First-principles data

Formula; Symmetry; Case; Theory; Result
Al2BP3; I-4m2; +0.5% uniaxial strain along [100]; PET-OMat-S (machine-learned potential); "energy relative to the unstrained cell 0.181 meV/atom; uniaxial stress, positive in tension 0.718 GPa"
B2 PdCu; Pm-3m; -1.2% (001) biaxial strain; SevenNet-0 (machine-learned potential); "energy relative to the unstrained cell -0.288 meV/atom; mean in-plane stress, positive in tension 0.299 GPa"
hcp lutetium; -; +3% biaxial strain parallel to (0001), zero out-of-plane strain; MACE-MPA-0 (machine-learned potential); "energy relative to the unstrained cell 18.28 meV/atom; mean in-plane stress, positive in tension 3.179 GPa"
Be2C; Fm-3m; +1.6% biaxial strain in the (001) plane; PET-OMAD-S (machine-learned potential); "energy relative to the unstrained cell 5.859 meV/atom; mean in-plane stress, positive in tension 8.512 GPa"
gray antimony (Sb); -; ε = +1% along [1-100], all other strain components zero; PBE+D3(BJ); "energy relative to the unstrained cell 0.841 meV/atom; uniaxial stress, positive in tension 0.954 GPa"
zinc silicon nitride (ZnSiN2); P3m1; +2% biaxial strain parallel to (10-10), zero out-of-plane strain; PBE+D3(BJ); "energy relative to the unstrained cell 10.69 meV/atom; mean in-plane stress, positive in tension 7.630 GPa"
SiGe; P-6m2; -1.2% (10-10) biaxial strain; Tersoff (force field); "energy relative to the unstrained cell 3.651 meV/atom; mean in-plane stress, positive in tension -2.326 GPa"
fluorite-type strontium fluoride; -; -1.6% (001) biaxial strain; LDA; "energy relative to the unstrained cell 3.689 meV/atom; mean in-plane stress, positive in tension -2.390 GPa"